First-principles data

| Formula | Symmetry | System | Theory | Remark | Result |
|---|---|---|---|---|---|
| a Si vacancy with added 2 H near the interface of Si2N2O on Si(001) | - | 3.5 Å into the Si from interface 1 | HISS | one site in one model; a nearby site is lower; a lower state of another sort isn't counted; a broken-symmetry spin state; includes a wider rearrangement of the stack; not checked against measurements | E_bind (positive = bound) referenced to 2 H atoms in vacuum, EF = EC of Si 6.80 eV |
| YAG (Y₃Al₅O₁₂) | - | Fe(Al) center, Wyckoff position 24d, coordinated by 4 O at an average distance of 1.77 Å | HSE06 | less sure for a partly filled d or f shell; the host's gap may be too narrow; this method missed its lab check | (+2/+1) level relative to the valence band maximum 0.41 eV; (+2/+1) level's depth below the conduction band minimum 5.87 eV; (+1/0) level relative to the valence band maximum 0.97 eV; (+1/0) level's depth below the conduction band minimum 5.32 eV; (0/−1) level relative to the valence band maximum 4.18 eV; (0/−1) level's depth below the conduction band minimum 2.11 eV |
| freestanding HfO₂ membrane with (111) faces and 5 cation layers, derived from the cubic Fm-3m polymorph | - | NH-for-O exchange at a coverage of 2 per 44 Å² on each surface | PBEsol on r²SCAN+rVV10 geometries | not checked against measurements | total energy of the corresponding bulk phase relative to the bulk m-phase (P21/c) 203.4 meV per cation |
| bare Nb(110) | - | ordered monolayer of the carboxylic acid C5H10O2 (R-COOH → RCOO* + ½ H2, R = butyl), 5.21 molecules per nm², 2 per cell | rev-vdW-DF2 | this kind of calculation missed its lab check; such tilts were far too large; a carboxylate has bent over, and binds through its carbon too | average inclination of the tails to the substrate normal 13.5 deg |
| SiMe2(NMe2)2 adsorbed on amorphous Al2O3 with 7.2 F per nm² | - | molecularly adsorbed at 0.90 per nm² | r²SCAN+rVV10 | one small patch, and a learned potential made the glass; the surface is metastable, as it has a lower form | total Bader charge summed over the adsorbate atoms, net of nuclear charge 0.08 e; shift in the local vacuum level above the surface upon adsorption -2.32 eV |
| adsorbate-free Ta (110) facet | - | C atom (in C4H12NSi; bonded to 3 H and Si, and to Ta of the surface) of reacted SiMe2(NMe2)2 (split into C4H12NSi (on Ta), C2H5N (on Ta) and H (on Ta)), coverage 0.81 × 10¹⁴ cm⁻² | r²SCAN on r²SCAN+rVV10 geometries | other products may be lower | Bader atomic charge q(C) in the electronic ground state -0.71 e; final-state Bader charge of C, including the core-hole charge -1.41 e; number of electrons gained by the adsorbate on core-hole formation from Bader analysis, which overestimates the charge transfer 0.63 |
| amorphous In-Ga-Zn oxide (In:Ga:Zn = 2:1:3) | - | O atom (bonded to 1 In, 1 Ga and 1 Zn at 1.83 to 2.17 Å), defect-free, quenched sample 7 | HSE06 on r²SCAN geometries | such values missed their lab check; a learned potential made the glass | C_Q(¹⁷O) 3.47 MHz |
| a-In–Ga–Zn–O with cation ratio In:Ga:Zn = 1:3:2 | - | Ga atom (bonded to 5 O at 1.86 to 2.02 Å), quenched structure 6, no defects | HSE06 on r²SCAN geometries | such values missed their lab check; a learned potential made the glass | C_Q (e²qQ/h) of ⁷¹Ga -8.0 MHz |
| rhombohedral Bi₃SbTe₆ | R3̄m | Liᵢ center, ordered alloy, at the chemical-potential limit that minimizes the defect formation energy, μ_Li = -1.66 eV referenced to the element | r²SCAN+rVV10 with HSE06 band edges + a hydrogenic model with r²SCAN's band mass | a lower state may be missing; not checked against measurements | formation energy E_f of the defect with charge 0 for a Fermi level at the top of the valence band 0.65 eV |
| tetragonal IrO₂ | P4₂/mnm | vacancy-mediated cobalt diffusion, on the Ir sublattice, in a pair with one Ir vacancy | RPBE on r²SCAN geometries | - | local magnetic moment on Co in the most stable configuration 2.47 Bohr magnetons |
| orthorhombic Ni₂Si | Pnma | freestanding 1.05 nm thick membrane with (001) surface orientation, made, atomic layers: 18, termination: Ni on Si (both surfaces), as-cut outer layer spacing: 0.64 Å | r2SCAN | - | relaxed d_1,2 (top layer = 1) 0.447 Å; relaxed d_2,3 (top layer = 1) 0.411 Å; relaxed d_3,4 (top layer = 1) 0.790 Å |
| vitreous As₂Se₃ | - | reaction As-Se + NH3 → As-NH2 + H-Se of one molecule with one As-Se bond, for cleavage of one 2.46 Å bond selected for a low transition-state energy, where the attacked As has 3 Se neighbors and the departing Se has 2 As neighbors, with an As–Se–As angle of 91° | r²SCAN on r²SCAN+rVV10 geometries | barely checked against measurements; a learned potential made the glass; probably about 0.2 eV too low, to judge by coupled cluster on molecules | barrier height ΔE‡ relative to the infinitely separated molecule and glass 0.94 eV; activation energy relative to the molecule's lowest-energy state next to the bond 0.99 eV |
| diamond-cubic Ge | Fd3̄m | (Bi(Ge) + V(Ge)) complex, at the measured lattice, charge 0, spin 1/2, about Cs symmetry, nucleus: Ge with 4 Ge at 2.45 to 2.48 Å, 4.2 Å from the atom with the most spin, mean of 2 alike | r²SCAN on HSE06 geometries | probably depends on the cell's size; sensitive to the k-mesh | integrated spin magnetization in the atom's Voronoi volume 0.021 electrons |
| α-cristobalite SiO₂(101) slab with 4.9 single Si–OH groups per square nanometer of surface | - | reaction O-SiCl3* + H2O2 → O-SiCl2(OOH)* + HCl (co-reactant's ligand exchange; following O-H* + SiCl4 → O-SiCl3* + HCl; the grafted Si is bonded to one O of the surface), lateral cell size 1.63 nm² | HSE06-D3(BJ)//r²SCAN+rVV10 | not checked against measurements | adsorption energy E_ads of the reactant (negative = exothermic) -0.61 eV; final-state energy with the by-product desorbed, referenced to the isolated reactants 0.04 eV; E_rxn at the preferred site among those considered (non-interacting reactants to non-interacting products) -0.23 eV; reaction energy ΔE from non-interacting reactants to adsorbed products, desorption not included -0.45 eV; desorption energy of the gas-phase product 0.49 eV |
| bilayer of GaSe-type Ga2SSe (S-Ga-Ga-Se from the bottom) on H-MoTe2 in AbA BccB stacking | - | registry given bottom first, anions in caps, strained to a shared lattice constant a | optB86b-vdW | not checked against measurements | potential step (top vacuum minus bottom vacuum) 218.0 mV; rigid-layer shear mode frequency 16.0 1/cm; LB mode frequency (rigid-layer approximation) 25.9 1/cm |
| a-GaZnO (Ga:Zn = 1:2) | - | O atom (bonded to 1 Ga and 3 Zn; 3.30 Å from the defect) at an O vacancy holding one H (charge +1; as H on metal; the missing O was bonded to 1 Ga and 2 Zn; nearest metals Ga at 1.7 Å, Zn at 1.9 Å, Zn at 3.3 Å, Zn at 3.3 Å and Ga at 3.3 Å) | r2SCAN | such values missed their lab check; a learned potential made the glass | C_Q(¹⁷O) -1.63 MHz; EFG asymmetry parameter η 0.83 |
| AlAs | F-43m | under a constant hydrostatic pressure of 4 GPa, in shear on (111) along [11-2], other stresses relaxed, stress and strain counted from the hydrostatic state | RPBE | - | true shear stress at a shear strain of 1.4% 0.44 GPa; true shear stress at a shear strain of 3.5% 1.06 GPa; true shear stress at a shear strain of 7% 1.98 GPa; true shear stress at a shear strain of 10.5% 2.74 GPa; true shear stress at a shear strain of 14% 3.37 GPa; true shear stress at a shear strain of 17.5% 3.87 GPa |
| rutile SnO2 | P42/mnm | N on O's site next to Zn on Sn's site, charge +2, spin 1/2, about C1 symmetry, nucleus: Sn with 6 O at 2.03 to 2.21 Å, 3.06 Å from the atom with the most spin | DD-PBE0 on HSE06 geometries | - | integrated spin magnetization in the atom's Voronoi volume 0.009 electrons |
| Sb at the Σ13 symmetric tilt grain boundary of bcc Mo with boundary plane (510) and tilt axis [001] | - | 1 solute atom per 0.76 nm² | RPBE | only its sign in r2SCAN was checked against measurements | effect of solute on work of separation, per solute atom, Rice-Wang (positive = cohesion-enhancing, negative = embrittling), ground-state solute site on either fracture surface -2.23 eV |
| H interstitial in amorphous Sn-Zn-O (Sn:Zn = 1:1) | - | model 5 (155 atoms/cell) | HSE06 | a learned potential made the glass; the activation energy is too high, to judge by measurements on In-Ga-Zn oxides | migration energy for long-range transport measured from the global-minimum site, charge state +1 1.24 eV |
| zinc-blende InP | - | Tc(In) center, ground-state configuration in each charge state | HSE06 | - | trace of the relaxation volume tensor for q = +1, EF at the VBM -12.5 Å3; relaxation volume for q = +1, EF at the CBM 1.6 Å3; ∂E^f/∂ε_biax, (001) plane, tensile ε > 0, q = +1, EF = VBM 50 meV/%; dE^f/dε under [110] uniaxial tension, charge state +1, EF = EV 25 meV/% |
| zircon-type ZrSiO₄ | - | (La(Zr) + V(O)) complex, ground-state configuration in each charge state | HSE06 | the supercell may bias an open shell's anisotropy; not checked against measurements | defect level E(-1/-2) − Ev, hydrostatic strain with ΔV/V₀ = -1.5% 6.333 eV; defect level E(-1/-2) − Ev, hydrostatic strain with ΔV/V₀ = +1.5% 6.211 eV; (-1/-2) charge transition level above the VBM at -2% biaxial strain in the (001) plane 6.235 eV; (-1/-2) charge transition level above the VBM at +2% biaxial strain in the (001) plane 6.289 eV; (-1/-2) charge transition level above the VBM at -1% strain under uniaxial stress along [100], most favorable defect orientation 6.251 eV; (-1/-2) charge transition level above the VBM at +1% strain under uniaxial stress along [100], most favorable defect orientation 6.265 eV |
| Cu diffusion along the coincidence interface of Ru(0001) with TiN(001) | - | domain-matched at 16:11 surface unit cells, 4.3° twist, TiN carrying strains of 3.1% and -0.2% | RPBE | the same calculation in r2SCAN missed its lab check; an idealized interface | migration energy of the Cu–vacancy pair on Ru sites along [21̄1̄0] 2.62 eV; migration energy of the Cu–vacancy pair on Ru sites along [011̄0] 2.62 eV |
| hexagonal La₂O₃ | - | C(La) center, N↑ − N↓ equivalent to 1 μB at q = -2 and 2 μB at q = -3, higher-lying local minimum at q = -2 | HSE06 | one charge is never the lowest (negative U); the same atoms are lower as another defect; the host also self-traps holes; such energies were too low in their lab check | vertical emission energy for radiative capture of a hole by the defect in charge state -3 2.19 eV; vertical absorption energy for exciting a valence band electron to the defect at charge -2 4.70 eV |